formula; system; functional; remark; result
amorphous In-Ga-Zn oxide (In:Ga:Zn = 4:2:3); "O atom (bonded to 1 In, 1 Ga and 2 Zn; 3.32 Å from the defect) at an O vacancy (charge +2; the missing O was bonded to 2 In and 1 Zn; nearest metals Zn at 2.0 Å, In at 2.4 Å, In at 2.6 Å, In at 3.1 Å and Zn at 3.1 Å)"; DFT-r2SCAN; "such values missed their lab check; a learned potential made the glass"; "oxygen-17 quadrupolar coupling C_Q -4.05 MHz; ηQ 0.84"
(10-13) TB in WC (WC type); -; DFT-r2SCAN; not checked against measurements; "work of separation relative to the crystal's relaxed free surfaces 7.34 J/m^2; work of separation of the perfect crystal along the grain boundary planes 10.15 J/m^2"